DFT results

| Formula | System | Theory | Remark | Result |
|---|---|---|---|---|
| H adatom on clean Au(111) | coverage of 0.86 nm⁻² | r²SCAN+rVV10 | this method missed its lab check; the real surface's reconstruction is left out | adsorption energy E_ads (negative = exothermic) -2.26 eV; adsorption energy per half H2 molecule consumed, free H2 as reference 0.07 eV |
| AlN(10-10), with one NH2 on each top Al and one H on each top N | C atom (in C2H7AlN; bonded to 2 H, C and Al) of the adsorbed product of the step N-AlEt2* + NH3 → N-AlEt(NH2)* + C2H6 (earlier: AlEt3 monomer binds at N-H and loses Et as C2H6), coverage 1.08 per nm² | r²SCAN+rVV10 | the product may have lower forms | bond length d(C-H) 1.10 angstrom; length of the C–C bond 1.54 angstrom; bond length d(C-Al) 2.00 angstrom; z − z(top heavy atom of the adsorbate-free surface) 1.4 angstrom |
| two-atom system of uncharged He and Rh in free space | lowest electronic state found, relative to the separated-atom limit | scalar-relativistic MP2 | not checked against measurements | interatomic potential at 0.7 Å 65.10 eV; interatomic potential at 0.8 Å 38.74 eV; interatomic potential at 0.9 Å 23.21 eV; interatomic potential at 1 Å 13.80 eV; interatomic potential at 1.1 Å 8.070 eV; interatomic potential at 1.2 Å 4.610 eV |
| gaseous GeMe3(NCO) | name: (isocyanato)trimethylgermane | ωB97M-V//ωB97X-D3(BJ) | - | N 2p character of the orbital vacated on vertical ionization 40 %; C 2p character of the orbital vacated on vertical ionization 28 %; O 2p character of the orbital vacated on vertical ionization 23 %; root-mean-square radius of the orbital emptied on vertical ionisation 2.1 angstrom |
| low-density a-InGaZnO4 model with ρ = 5.53 g·cm⁻³ | H atom (neighbours Ga at 1.61 Å (which has 4 O), Zn at 1.71 Å (4 O); nearest O at 2.35 and 2.68 Å) at interstitial H (charge -1; as H on metal; nearest metals Ga at 1.6 Å, Zn at 1.7 Å, Ga at 3.1 Å, Ga at 3.1 Å and Ga at 3.1 Å) | LAK on r²SCAN geometries | such values missed their lab check, which had only other elements; a learned potential made the glass; usually not the lowest form at this charge | C_Q (e²qQ/h) of ²H 0.087 MHz; quadrupolar asymmetry parameter ηQ 0.27 |
| the reactant complex of the gas-phase reaction Si(OCH3)3(CH2CH2CH3) + SiH3NHSiH3 → Si(OCH3)2(N(SiH3)2)(CH2CH2CH3) + CH3OH | singlet; second reactant: a molecular model of an imide bridge; surface modeled: silicon nitride | PBE0-D3(BJ)//ωB97X-D3(BJ) | not checked against measurements | ΔH(298 K) relative to separated reactants -31.3 kJ mol⁻¹ |
| ligand redistribution Hf(CH3O)4(g) + Al(CH3)3(g) → Hf(CH3O)3(CH3)(g) + Al(CH3O)(CH3)2(g) | - | PBE0-D3(BJ)//ωB97X-D3(BJ) | not checked against measurements | ΔrH(298 K) 25.3 kJ mol⁻¹ |
| the reaction Ir(C2H4)2Cp(g) + 25/4 O2(g) → Ir(s) + 2 C2H4(g) + 5 CO2(g) + 5/2 H2O(g) | - | CCSD(T) with measured sublimation enthalpies | - | reaction enthalpy ΔH at T = 298 K -27.97 eV |
| acid hydrolysis of the Si–N bond in the SiCN cluster model Si(NH2)3-N(CH3)SiH3 by aqueous H3O⁺ | 3 additional explicit water molecules, 1 M etchant, associative mechanism | B3LYP-D4/C-PCM | this method missed its lab check; probably overstates the barrier, as another protonated group would leave first; ωB97M-V's Si-N barriers are far below those from measured etch rates | increase in Gibbs energy at 25 °C across the pair of points setting the barrier in ωB97M-V 76.6 kJ mol⁻¹ |
| W/o-Hf0.5Zr0.5O2/W stack in short circuit ((001)-oriented Pca2_1 film, (110)-oriented metal) | 8 cation planes thick, ordered alloy, bcc W strained to fit the film, abrupt single-domain model, polarization counted from cubic fluorite, with W in place of all the outermost cations and 1 O added for each outermost cation at its top interface, polarized away from the top interface | LDA on r²SCAN+rVV10 geometries | not checked against measurements; the film became distorted at an interface | change in electron barrier height at the top interface relative to the stoichiometric interface 0.62 eV |
| intermediate of the gas-phase ligand exchange Ir(C2H4)2Cp + AlCl3 → Ir(C2H4)2Cl + AlCpCl2 | in the singlet state, with the new bonds and those yet to be cleaved | ωB97X-D3(BJ) | - | Al–C separation for the bond created by the reaction 2.03 angstrom; Al-C Mayer bond order (bond formed by the reaction) 0.93 |
| a free-standing (110) film of 8 cation layers cut from polar orthorhombic (Pca21) Hf0.5Zr0.5O2 | polar axis c, Hf and Zr in alternate planes, with 1 H2O taken up on each face per 37 Å² cell | r²SCAN+rVV10 | not checked against measurements | film-center polar displacement along the bulk polar direction divided by the bulk polar displacement 91 %; magnitude of the in-plane cation–anion polar displacement at the film center 0.263 angstrom; magnitude of the out-of-plane cation off-centering relative to the anions at the slab center 0.000 angstrom |
| Ge(100)-2×1:H, with a single H on every dimer atom | reaction Ge-H* + SiH4 → Ge-SiH3* + H2, slab cell with a surface area of 1.28 nm² | r²SCAN+rVV10 | other bonds change too | H-H separation at the saddle point (bond formed in the reaction) 0.83 angstrom; dTS(Si–Ge) of the bond formed in the reaction 3.78 angstrom; dTS(Ge–H) of the bond cleaved in the reaction 2.19 angstrom; dTS(Si–H) of the bond cleaved in the reaction 1.93 angstrom; lower bound on the imaginary frequency along the reaction coordinate at the transition state 398 cm-1; zero-point energy difference between the transition state and the separated reactants 0.02 eV |
| amorphous Ta2O5 with 4.7 OH per 100 Å² of surface | reaction O-H* + Ru(chd)(CO)3 → O-Ru(CO)3(chd·H)* (Ru(chd)(CO)3 = tricarbonyl(1,3-cyclohexadiene)ruthenium), slab cell with a surface area of 1.27 nm² | HSE06-D3(BJ)//r²SCAN+rVV10 | not checked against measurements; one patch of a glass that a learned potential made; other bonds change too; the slab has a lower form | reaction energy to the adsorbed products, relative to the separated reactants -0.73 eV |
| gaseous Al(allyl)Me2 | name: (allyl)dimethylaluminium | ωB97M-V without VV10//ωB97X-D3(BJ) | not checked against measurements | rotationally averaged electronic polarisability in the static limit 13.5 Å³ |
| gaseous Ru(CO)4(thf) | name: tetracarbonyl(tetrahydrofuran)ruthenium | r²SCAN-D4//ωB97X-D3(BJ) | not checked against measurements | ionisation energy (vertical) 7.70 eV; adiabatic IP 6.80 eV; vertical first electron affinity 0.54 eV; adiabatic electron affinity (optimised anion fragmented but still loosely held together) 1.72 eV; vertical detachment energy of the anion (weakly bound fragments) 2.75 eV |
| adsorbed CCCHCCHO on Cu(111) | - | rev-vdW-DF2 | - | net charge of the adsorbed species by Bader analysis -1.06 e; ΔWF on adsorption, 0.9 nm² per adsorbate -0.52 eV; maximum harmonic vibrational wavenumber of the adsorbate 2996 cm-1 |
| a-SiN:H with 20 at.% H (Si44N62H26 model) | reaction Si-H + H2O → Si-OH + H2 of one molecule with one Si-H bond, at one 1.49 Å Si–H bond selected for a low transition-state energy, attacked Si coordinated by 1 H and 3 N, leaving H by 1 Si | PBE0-D3(BJ) on r²SCAN+rVV10 geometries | the glass is a bond-switching model | theoretical Γ-point band gap of the cell before the molecule is introduced 6.19 eV; theoretical Eg (supercell, Γ, pre-reaction complex) 6.12 eV; theoretical supercell bandgap at the Γ point in the transition state 6.11 eV; theoretical Γ-point band gap of the product supercell 6.11 eV |
| proton-transfer transition state of the gas-phase ligand exchange MoCl5 + CH3CH(CH3)OH → Mo(CH3CH(CH3)O)Cl4 + HCl | via the spin-doublet route | ωB97X-D3(BJ) | - | d(Mo–Cl) of the breaking bond 2.63 angstrom; Mayer bond index of the breaking Mo···Cl bond 0.57; d(H–O) of the breaking bond 1.31 angstrom; Mayer bond index of the breaking H···O bond 0.28; Mo···O separation in the nascent bond 1.94 angstrom; Mayer's bond order for the nascent molybdenum-oxygen bond 0.77 |
| dissociative attachment process e + CBr2I → I⁻ + CBr2 in the gas phase | - | ωB97M-V//ωB97X-D3(BJ) | not checked against measurements | thermodynamic energy threshold E_thr at 0 K -1.28 eV |
| interstitial C at the asymmetric 33.6° grain boundary (-2 -13 5)/(-3 -3 2) (Σ33) in bcc Mo | site ranked 24 of 76 from the most stable by a learned potential, 0.72 solute atoms per nm² | PBEsol | not checked against measurements | segregation energy E_seg, referenced to the lowest-energy site in bulk Mo (negative means segregation is favorable) -1.53 eV |
| reaction 3 Al3Ti(s) + Ti(N(CH3)2)2Cl2(g) → 2 AlN(s) + 4 TiC(s) + 19/3 Al(s) + 1/3 [AlCl3]2(g) + 6 H2(g) | - | optB88-vdW//rev-vdW-DF2 | this method missed its lab check, putting depositions too far uphill | ΔE_rxn (electronic) -6.25 eV; reaction free energy at 200 °C with each gas at 1 bar -10.23 eV; reaction free energy at 300 °C with each gas at 1 bar -10.77 eV; reaction free energy at 400 °C with each gas at 1 bar -11.33 eV |
| O vacancy with added NH near the interface of amorphous Al2O3 on amorphous InGaZn4O7 | 0.2 Å into the a-Al2O3 from interface 1 | HISS | one site in one model; not checked against measurements | energy released on binding a free NH radical (positive if bound), charge 0 throughout 5.73 eV; NH binding energy referenced to the isolated radical (EF at the conduction band edge EC of amorphous InGaZn4O7, positive if favorable) 5.73 eV |
| gas-phase electron-impact dissociative ionization Bi(OH) + e⁻ → Bi⁺ + OH + 2e⁻ | - | r²SCAN-D4//ωB97X-D3(BJ) | not checked against measurements; an atom's spin-orbit lowering may be too small | thermodynamic energy threshold E_thr at 0 K 10.21 eV |
| gaseous Hf(OEt)3 | name: triethoxohafnium | ωB97X-D3(BJ) | - | zero-point energy 5.729 eV |
| Ruddlesden-Popper Sr2HfO4 | (001) film at 0% biaxial strain, space group P42/ncm | r²SCAN+rVV10 | not checked against measurements | Hf effective coordination number 6; greatest distance of any Hf atom from its ideal site 0.00 angstrom; greatest distance of any O atom from its ideal site 0.38 angstrom |
| H-covered 4H-SiC(0001) with bilayer steps, apart from the reacting sites | reaction F* + H* → HF(g) (recombinative desorption) at an atom of a step's edge and the lower terrace's nearest (C-F and Si-H), lateral cell area of 2.62 nm² | r²SCAN+rVV10 | - | d(F–H) at the TS (bond formed) 1.21 angstrom; d(Si–H) at the TS (bond cleaved) 1.72 angstrom; d(C–F) at the TS (bond cleaved) 2.16 angstrom; νi(TS), lower bound 1546 cm-1 |
| clean (100)-oriented tungsten surface | one impact of a neutral 15 eV He atom, projectile launched perpendicular to the surface, aimed to miss top-layer tungsten by 1.45 Å and tungsten 1.5 Å deep by 1.35 Å, 0 K substrate, depths taken from the highest host atom, negative above it | r²SCAN molecular dynamics | one trajectory, not a mean | net potential-energy increase ΔEp after 243.2 fs 10.19 eV |
| tetragonal (P42/nmc) Hf0.5Zr0.5O2 with Co on 9.38% of the cation sites and compensating vacancies on 4.69% of the O sites | stress-free, one quasi-random Zr15Hf14Co3O61 cell | HSE06 on r²SCAN+rVV10 geometries | not checked against measurements | theoretical band gap Eg (counting any defect levels) 4.46 eV |
| reaction Ru(EtCp)(dmpd)* → Ru(dmpd)* + (EtCp)* on Ru(0001) precovered with 7.5 O per nm² | 1.59 nm² cell, dmpd: 2,4-dimethylpentadienyl | rev-vdW-DF2 | this method missed its lab check on clean surfaces' barriers; DFT didn't follow the whole path; the clean surface's value is doubtful; it binds differently on the clean surface | transition-state destabilization relative to the clean surface, both energies referenced to the gas (positive = less stable) 0.63 eV |
| BuPO3H2 adsorbed on Si0.5Ge0.5(100)-(2×1), with one H on each dimer atom | non-dissociative adsorption, θ = 0.41 nm⁻² | RPBE-D3//r²SCAN+rVV10 | not checked against measurements; one random arrangement of the alloy; at best metastable, as a reacted form is lower in r2SCAN+rVV10 | adsorption energy E_ads (negative = exothermic) -0.62 eV |
| amorphous In-Zn mixed oxide with a molar In-to-Zn ratio of 1:5 | Zn atom (neighbours O at 1.91, 1.95 and 1.96 Å; H at 1.73 Å; nearest metal Zn at 2.97 Å; 1.73 Å from the defect) at interstitial H (charge 0; as H on metal; nearest metals Zn at 1.7 Å, Zn at 1.7 Å, Zn at 2.4 Å, Zn at 2.7 Å and Zn at 2.8 Å) | LAK on r²SCAN geometries | a learned potential made the glass; this form is never the stable one in HSE06 | s-orbital spin population in the atom's PAW sphere -0.006 electrons; l = 1 projected spin population in the atom's PAW augmentation sphere 0.011 electrons; local d spin magnetization in the PAW sphere 0.049 electrons |